Computed values

Sn at the Σ3 (112)[1-10] symmetric tilt grain boundary in fcc Rh, one solute atom per 0.71 nm² by r2SCAN meta-GGA (remark: this method missed its lab check) -> E_seg at the most favorable segregation site, relative to a substitutional site in bulk Rh (negative if bound) -0.31 eV